* the reaction Hf(NH2)CpCl2* → Hf(NH2)Cl2* + (Cp)* on Hf/N-terminated HfN(100): rev-vdW-DF2 (remark: close to its periodic image, so may depend on the cell's size) TS Hf···C distance (bond cleavage) 3.58 Å, ν‡ (magnitude of the imaginary frequency, fixed slab) 75 cm⁻¹, net Bader charge of the adsorbate at the transition state -1.09 e, ZPE(TS) − ZPE(reactant state) -0.11 eV